Calculated properties

- tetragonal RbKSb₂O₆ (P4/mmm, No. 123): MACE-MPA-0 (machine-learned potential) volume 13.4 Å³ per atom
- hexagonal lanthanum manganese carbide LaMn₂C (P6₂22, No. 180): PBE largest spin moment on one atom 2.520 μB